Simulation summary

rutile SnO2 (P42/mnm), As migration by the interstitial mechanism, path: the lowest for long-range travel, charge +3
functional: HSE06
remark: depends on the cell's size; not checked against measurements
migration barrier: 1.69 eV

Si₂Ti (Fddd, #70), In interstitial migration, a is the shortest and c the longest lattice vector
functional: r²SCAN
remark: not checked against measurements
migration barrier (along [10-1]): 1.61 eV
migration barrier (in all three dimensions): 1.64 eV
solution energy at the highest saddle (against bulk In): 5.43 eV

Al_i diffusion along the CsCl-type NiAl Σ5 (210)[001] symmetric tilt boundary
functional: PBEsol
remark: not checked against measurements
migration barrier (along [001]): 0.96 eV

CZr (Fm3̄m, #225), Cu interstitial migration
functional: r²SCAN
remark: not checked against measurements
migration barrier (in all three dimensions): 1.29 eV
solution energy at the highest saddle (against bulk Cu): 6.11 eV

HfN (Fm3̄m, #225), vacancy-mediated Ag diffusion, replacing nitrogen, with a nitrogen-site vacancy as its partner
functional: PBEsol on r2SCAN geometries
remark: not checked against measurements; activation energies built on it missed their lab check
migration barrier (in all three dimensions): 3.32 eV
top of the highest hop in which the guest moves (above the lowest guest-vacancy pair): 3.02 eV

fluorite-type CoSi2 (Fm-3m), Ge migration by the vacancy mechanism, path: the lowest for long-range travel, on Si's site, paired with a vacancy of Si
functional: r²SCAN
remark: not checked against measurements
migration barrier: 1.91 eV

diffusion of the interstitial N along the Σ3 (111)[1-10] symmetric tilt grain boundary in CsCl-type RuAl
functional: RPBE
remark: not checked against measurements
migration barrier (along [1-10]): 0.86 eV
migration barrier (along [11-2]): 0.86 eV
migration barrier in the easiest direction minus the bulk's: -0.78 eV
migration barrier in the easiest direction minus the bulk's, plus the segregation energy: -0.61 eV

adatom of tantalum on the C40 TaSi₂(101̄1) surface whose outermost layer is silicon, lowest-energy displacement pattern found for the top atoms in the termination's own unit cell
functional: r²SCAN
remark: this method missed its lab check on pure metals' adatoms; its lowest form is Ta on Si's site plus Si adatom; a lower path may exist
migration barrier (along [010]): 1.49 eV
activation energy of diffusion, formation plus migration (along [010], stoichiometric crystal at 300 °C): 2.97 eV
saddle-point energy relative to the unreconstructed defect (along [010]): 1.41 eV
migration barrier (across [010]): 1.68 eV
activation energy of diffusion, formation plus migration (across [010], stoichiometric crystal at 300 °C): 3.16 eV
migration barrier counted from the lowest metastable state on its path (across [010]): 1.60 eV

surface Si vacancy on Si-terminated LaSi₂(112) (ThSi₂ structure), most stable bulk-truncated termination
functional: PBEsol
remark: the same calculation in r2SCAN missed its lab check on pure metals' adatoms; a lower path may exist; this ideal face wouldn't be stable in equilibrium
migration barrier (along [-110]): 3.50 eV
activation energy of diffusion, formation plus migration (along [-110], stoichiometric crystal at 300 °C): 4.52 eV

NiSi (Pnma, #62), Au interstitial migration, short axis b, intermediate axis a, long axis c
functional: optB86b-vdW on r2SCAN geometries
remark: not checked against measurements
migration barrier (along [010]): 2.32 eV
migration barrier (within the (100) plane): 2.49 eV
migration barrier (in all three dimensions): 2.60 eV
solution energy at the highest saddle (against bulk Au): 4.49 eV

C (Fd-3m), Si migration by the vacancy mechanism, path: the lowest for long-range travel, on C's site, paired with a vacancy of C, charge -2
functional: HSE06
migration barrier: 8.12 eV

NNb (P6̄m2, #187), vacancy-mediated Ru diffusion, replacing niobium, with a niobium-site vacancy as its partner
functional: PBEsol on r2SCAN geometries
remark: not checked against measurements; activation energies built on it missed their lab check
migration barrier (within the (001) plane): 3.28 eV
upper bound on the migration barrier (in all three dimensions): 4.02 eV
top of the highest hop in which the guest moves (above the lowest guest-vacancy pair): 3.18 eV

diamond cubic Si (Fd3̄m, #227), Li interstitial migration, path: the lowest for long-range travel, charge +1
functional: HSE06
migration barrier: 0.64 eV

TaN (P-6m2), Cu migration by the interstitial mechanism
functional: PBEsol on r2SCAN geometries
remark: not checked against measurements; a lower path may be missing
migration barrier (in all three dimensions): 4.01 eV
solution energy at the highest saddle (against bulk Cu): 11.65 eV

Ni₂Si (Pnma, #62), Siᵢ defect
functional: RPBE
remark: the same calculation in r2SCAN missed its lab check on diffusion in compounds; its lowest form is Si on Ni's site plus Ni interstitial
migration barrier (along c): 0.79 eV
activation energy of diffusion, formation plus migration (along c, stoichiometric crystal at 300 °C): 4.62 eV
saddle-point energy relative to the unreconstructed defect (along c): 0.36 eV

diffusion of the Co vacancy along the coincidence interface of Si-terminated CoSi2(111) with bcc Ta(110), surface cell ratio 5:8, misorientation 24.7°, Ta strain ε1 = 0.5%, ε2 = -1.5%
functional: r²SCAN
remark: this method missed its lab check; an idealized interface
migration barrier (along [-101]): 2.98 eV
migration barrier (along [1-21]): 2.98 eV
migration barrier in the easiest direction minus the bulk's: 0.35 eV
migration barrier in the easiest direction minus the bulk's, plus the segregation energy: -0.73 eV

W (Im3̄m, #229), vacancy-mediated Si diffusion, replacing tungsten, with a tungsten-site vacancy as its partner
functional: RPBE on r2SCAN geometries
remark: not checked against measurements
migration barrier (in all three dimensions): 1.79 eV
top of the highest hop in which the guest moves (above the lowest guest-vacancy pair): 0.22 eV
solute-vacancy binding energy (positive if they attract): 0.34 eV

the Si adatom on Si/Ti-terminated FeB-type TiSi(010), ideal cut
functional: RPBE
remark: the same calculation in r2SCAN missed its lab check on pure metals' adatoms; this ideal face wouldn't be stable in equilibrium
migration barrier (along [001]): 1.68 eV
migration barrier (across [001]): 0.53 eV

fcc Rh, H interstitial migration, path: the lowest for long-range travel
functional: RPBE
migration barrier: 0.37 eV

β-Ga2O3 (C2/m), N migration by the interstitial mechanism, path: the lowest for long-range travel along one line, charge +3
functional: r²SCAN
remark: not checked against measurements
migration barrier: 0.62 eV

CTi (Fm3̄m, #225), Co interstitial migration
functional: optB86b-vdW on r2SCAN geometries
remark: not checked against measurements
migration barrier (in all three dimensions): 0.84 eV
solution energy at the highest saddle (against bulk Co): 6.41 eV

Al vacancy on Al/Lu-terminated C15 Al2Lu(110), most stable bulk-truncated termination
functional: r²SCAN
remark: this method missed its lab check on pure metals' adatoms; its lowest form is Al vacancy plus Al on Lu's site plus Lu on Al's site; a lower path may exist; uses lower magnetic states in which it wasn't relaxed; a lower electronic state may exist; this ideal face wouldn't be stable in equilibrium
migration barrier (across [-110]): 2.41 eV
activation energy of diffusion, formation plus migration (across [-110], stoichiometric crystal at 300 °C): 3.19 eV
migration barrier counted from the lowest metastable state on its path (across [-110]): 2.32 eV

MoSi₂ (I4/mmm, #139), Zn interstitial migration
functional: r²SCAN
remark: not checked against measurements
migration barrier (within the (001) plane): 2.40 eV
migration barrier (in all three dimensions): 3.30 eV

3C-CSi (F4̄3m, #216), La interstitial migration, path: the lowest for long-range travel, charge +3
functional: HSE06
remark: not checked against measurements
migration barrier: 3.30 eV
migration volume (positive if pressure raises the barrier): 0.4 Å³
slope of the migration barrier with tensile biaxial strain in the (001) plane (minimum over orientations): -98 meV/%
slope of the migration barrier with tensile biaxial strain in the (001) plane (maximum over orientations): 172 meV/%
slope of the migration barrier with tensile strain under uniaxial stress along [110] (minimum over orientations): -52 meV/%
slope of the migration barrier with tensile strain under uniaxial stress along [110] (maximum over orientations): 207 meV/%

Pt (Fm-3m), Zr migration by the vacancy mechanism, path: the lowest for long-range travel, on Pt's site, paired with a vacancy of Pt
functional: PBEsol
migration barrier: 1.49 eV

diffusion of the O vacancy in bulk rock-salt MgO, charge 0
functional: HSE06
remark: not checked against measurements; not relaxed in its magnetic state
migration barrier: 4.75 eV

Al₃Pt₂ (P3̄m1, #164), Al_Pt-V_Pt pair
functional: r²SCAN
remark: this method missed its lab check on diffusion in compounds; a lower path may exist
migration barrier (in the basal plane): 2.43 eV
activation energy of diffusion, formation plus migration (in the basal plane, stoichiometric crystal at 300 °C): 5.74 eV
migration barrier counted from the lowest metastable state on its path (in the basal plane): 2.37 eV
migration barrier (along c): 3.35 eV
activation energy of diffusion, formation plus migration (along c, stoichiometric crystal at 300 °C): 6.66 eV
migration barrier counted from the lowest metastable state on its path (along c): 3.29 eV

NW (Pm3̄m, #221), Ni interstitial migration
functional: r²SCAN
remark: not checked against measurements; a lower path may be missing
migration barrier (in all three dimensions): 5.95 eV
solution energy at the highest saddle (against bulk Ni): 7.07 eV

o-HfO₂ (Pca2₁, #29), diffusion of the N(O)-Va(O) complex, path: the lowest for long-range travel along one line, charge +1
functional: PBEsol
remark: not checked against measurements
migration barrier: 1.30 eV

CTa (Fm3̄m, #225), Si interstitial migration
functional: r²SCAN
remark: not checked against measurements
migration barrier (in all three dimensions): 3.04 eV
solution energy at the highest saddle (against bulk Si): 10.47 eV

Hf (P63/mmc), Co migration by the interstitial mechanism
functional: RPBE on r2SCAN geometries
remark: not checked against measurements; a lower path may be missing; activation energies built on it missed their lab check
migration barrier (along [001]): 0.23 eV
upper bound on the migration barrier (in all three dimensions): 0.43 eV

Ta2AlC (P63/mmc), Co migration by the vacancy mechanism, on Al's site, paired with a vacancy of Al
functional: optB86b-vdW on r2SCAN geometries
remark: not checked against measurements; a lower path may be missing; activation energies built on it missed their lab check
migration barrier (within the (001) plane): 0.68 eV
top of the highest hop in which the guest moves (above the lowest guest-vacancy pair): 0.68 eV